Calculated properties

| crystal | symmetry | method | V/N [Å³/atom] |
|---|---|---|---|
| Ba$_2$PTaO$_6$ | Fm$\bar{3}$m, no. 225 | DFT-PBE | 14 |